{"formula": "La₂MnSiO₆", "sg": "P4/mmm", "xc": "PBE", "average DOS within approximately ±0.2 eV of the Fermi level [states/eV per atom]": 0.213, "degree of spin polarisation around E_F [%]": -67.64, "highest spin magnetic moment among all atomic sites [μ_B]": 2.637}
{"formula": "MgCoO₂", "sg": "P4/mmm", "xc": "r2SCAN", "average DOS within approximately ±0.2 eV of the Fermi level [states/eV per atom]": 0.368, "⟨v_F⟩ [10⁵ m/s]": 3.928, "degree of spin polarisation around E_F [%]": -50.45, "highest spin magnetic moment among all atomic sites [μ_B]": 1.433}
{"formula": "Ag2CuSn", "sg": "Pmm2", "case": "+1% biaxial strain in the (001) plane", "xc": "PBE", "remark": "doubtful: the k-mesh, or the interpolation on it, may be too coarse", "average DOS within approximately ±0.2 eV of the Fermi level [states/eV per atom]": 0.266}
{"formula": "B2 WMo", "xc": "LDA (VWN)", "average DOS within approximately ±0.2 eV of the Fermi level [states/eV per atom]": 0.539}
{"formula": "HfTiGeSi₃", "sg": "C2", "case": "uniaxial strain ε = +1% along [100]", "xc": "PBEsol", "average DOS within approximately ±0.2 eV of the Fermi level [states/eV per atom]": 0.344, "energy difference ΔE with respect to the unstrained lattice [meV/atom]": 1.264, "uniaxial stress (tension positive) [GPa]": 2.573}
{"formula": "HfSi", "sg": "Cmmm", "xc": "PBEsol", "average DOS within approximately ±0.2 eV of the Fermi level [states/eV per atom]": 0.405}
{"formula": "Ba₃Hf₃Al₂", "sg": "P4̄m2", "xc": "WC", "average DOS within approximately ±0.2 eV of the Fermi level [states/eV per atom]": 1.228}
{"formula": "HfNbO₄", "sg": "P4̄m2", "xc": "PBE", "average DOS within approximately ±0.2 eV of the Fermi level [states/eV per atom]": 0.657}